DFT results

## bimolecular gas-phase exchange WH2(CH3)4 + SiH4 → WH3(CH3)3 + SiH3CH3
transition-state theory with Eckart tunneling on PW6B95-D3(BJ)//ωB97X-D3(BJ) results
remark: not checked against measurements; part of the path wasn't followed, so the barrier may be higher
log10 of the rate constant in cm³ molecule⁻¹ s⁻¹ (100 °C, high-pressure limit): -20.3
log10 of the rate constant in cm³ molecule⁻¹ s⁻¹ (200 °C, high-pressure limit): -19.1
log10 of the rate constant in cm³ molecule⁻¹ s⁻¹ (300 °C, high-pressure limit): -18.3
log10 of the rate constant in cm³ molecule⁻¹ s⁻¹ (400 °C, high-pressure limit): -17.7

## amorphous In-Ga-Zn-O (In:Ga:Zn = 1:1:4), Zn atom (bonded to 4 O; 3.64 Å from the defect) (the higher in coupling of 2 such) at interstitial H (charge -1; as a hydroxyl; nearest metals Ga at 2.4 Å, Ga at 2.6 Å, Ga at 2.6 Å, Zn at 2.7 Å and Zn at 2.8 Å)
LAK on r²SCAN geometries results
remark: such values missed their lab check; a learned potential made the glass; it may ionize in a larger cell; metals trap two of the electrons, and in HSE06 such forms are almost never as stable as charge +1; includes a lasting rearrangement of the glass; the sign means little, as η is near 1
quadrupole coupling C_Q of ⁶⁷Zn: 27.1 MHz

## near-interface S–H complex (S on the Si site) in Si3N4/Si(001), 3.3 Å from interface 1 on the Si side
HSE06 results
remark: one site in one model; includes a wider rearrangement of the stack; not checked against measurements
binding energy (positive if bound) relative to a free H atom (charge 0 before and after): 3.01 eV
binding energy (positive if bound) relative to a free H atom (Fermi level at the CBM of Si): 3.24 eV

## monoclinic ZrO2 (P21/c), F on O's site next to Ti on Zr's site, charge 0, spin 1/2, on the O site with 3 Zr at a mean 2.09 Å, about C1 symmetry, nucleus: O with 1 Ti at 2.08 Å and 3 Zr at 2.14 to 2.24 Å, 2.08 Å from the atom with the most spin
r²SCAN on HSE06 geometries results
net spin on the atom (in its Voronoi cell): 0.020 electrons

## 8-formula-unit CaTiO3 perovskite supercell with 4 Ba substituted for Ca and 4 Zr for Ti, one SQS realization, zero-stress geometry, s.g. P1
r²SCAN+rVV10 results
remark: not checked against measurements
effective coordination number of Ba: 10.4
largest displacement of Ba from its ideal site: 0.18 Å
mean bond length of Ti: 1.934 Å
shortest bond of Ti: 1.789 Å
effective coordination number of Ti: 4.9
largest displacement of Ti from its ideal site: 0.29 Å

## otherwise H-covered Ge(001)-2×1, reaction C3H7* → H* + C3H6(g) (β-hydride elimination; the group's β H atom goes to the Ge atom that bore the alkyl) at the two atoms of one dimer (Ge-C3H7 and Ge-H), 2.56 nm² cell
transition-state theory on HSE06-D3(BJ)//r²SCAN+rVV10 results
remark: not checked against measurements
log10 of the rate constant of crossing the barrier in s⁻¹ (300 °C): -14.7
log10 of the rate constant of crossing the barrier in s⁻¹ (400 °C): -10.5
log10 of the rate constant of crossing the barrier in s⁻¹ (500 °C): -7.3

## initially bare amorphous HfO2, then modified (O replaced by 2 Cl: 2.5 per nm²), recoil ejection of HfCl4 from the surface, kick along the outward normal to the group HfCl4 as a whole with ligands that it shared with its neighbours, which has 2 Hf-O and 4 Cl-Hf bonds to the surface and whose Hf lies 2.38 Å below the highest atom, 1.19 nm² cell at 0 K
r2SCAN results
remark: not checked against measurements; a learned potential made the glass
frozen-atom removal energy (to take neutral HfCl4 far away with every atom frozen): 14.20 eV

## the reaction Rh(acac)(cod)* → Rh(CH3C(O)CHC(CH2)O)(cod)* + H* on Rh(211) precovered with 4.5 Si per nm², 1.78 nm² cell, acac: acetylacetonate, cod: 1,5-cyclooctadiene
RPBE//rev-vdW-DF2 results
remark: the clean surface was searched harder than the layer; it binds differently on the clean surface
energy of the transition state less that on the clean surface, both relative to the gas: 0.14 eV

## amorphous In-Ga oxide (In:Ga = 3:1), In atom (bonded to 6 O at 2.10 to 2.25 Å), defect-free, quenched sample 5
HSE06 on r²SCAN geometries results
remark: such values missed their lab check, which had only other elements; a learned potential made the glass
quadrupole coupling C_Q of ¹¹⁵In: 120 MHz

## scandium-doped HfO2 in the polar Pca2_1 phase, Sc on 12.5% of cation sites with compensating V_O on 3.12% of O sites, film orientation (111), biaxial strain 0%, one Hf28Sc4O62 SQS, switching path: uniform, via tetragonal
r²SCAN+rVV10 results
remark: the tetragonal structure is distorted
mean travel of the anions relative to the cations: 0.471 Å
effective charge of an anion over its travel: -1.95 e

## beta-Si3N4, pair made of a nitrogen monovacancy and an oxygen atom occupying a nitrogen lattice site (V_N–O_N), 3-fold Si-coordinated N site (mean distance 1.73 Å) and 3-fold Si-coordinated N site (mean distance 1.74 Å), total magnetic moment 0 μB for q = +2 and 1 μB for q = +1, metastable configuration for q = +2
DD-r²SCAN results
remark: one charge is never the lowest (negative U); the pair isn't bound at some charges; such values missed their lab check
vertical emission energy if radiative (electron capture at charge +2): 2.79 eV
vertical photoionization energy (electron release from charge +1): 6.16 eV
vertical emission energy if radiative (hole capture at charge +1): 0.79 eV
vertical photoionization energy (hole release from charge +2): 4.16 eV

## amorphous In-Zn oxide (In:Zn = 1:3), Zn atom (bonded to 4 O at 1.89 to 2.09 Å), defect-free, quenched sample 7
HSE06 on r²SCAN geometries results
remark: such values missed their lab check; a learned potential made the glass
quadrupole coupling C_Q of ⁶⁷Zn: 25.4 MHz

## aqueous cleavage of the Ge-O bond of GeH2(GeH3)-OH (a cluster model of germanium) by OH⁻, with 3 extra explicit water molecules and 1 M etchant, via an associative route
ωB97M-V/C-PCM//B3LYP-D4 results
remark: this method missed its lab check; the change with temperature is unreliable
log10 of the Eyring rate per bond in s⁻¹ (80 °C, 1 mol/L of etchant): 6.1

## bare Mo(110), band of the antisymmetric deformation of CH3 bonded to N (the lower in wavenumber of 2 such; 2 modes per cell) at the reacting site after the step SiMe3(NMe2) → SiMe3* + NMe2*, 1.1 nm² cell
rev-vdW-DF2 results
remark: not checked against measurements; the product may have lower forms
infrared intensity (per cell, field normal to the surface): 0.0 km/mol

## atomic N adsorbed on α-quartz SiO2(0001) with 9.7 F per nm², coverage 0.70 per nm², reacted: NO (with O from the surface, on Si)
ωB97M-V//r²SCAN+rVV10 results
remark: not checked against measurements; other products may be lower
reactive adsorption energy from the gas (negative if exothermic): -0.50 eV

## tantalum carbide Ta2C (P-3m1, #164), gold atom occupying a tantalum lattice site (Au_Ta)
RPBE on r²SCAN geometries results
remark: not checked against measurements
solution energy (against bulk Au and bulk Ta): 3.43 eV